Calculated properties

r2SCAN predicts that monoclinic Ti3CN2 [C2/m] has a density of states within about 0.4 eV of the Fermi energy of 0.343 states/eV per atom.